Computed values

Hf2ZrSnSe4Te3S, two-dimensional structure by r²SCAN (remark: doubtful: the cell and its end members may not have kept one structure) => enthalpy of mixing from the two-dimensional end members Hf2Zr2Se4Te3S and Hf2Sn2Se4Te3S of the same structure type 1.865 meV per atom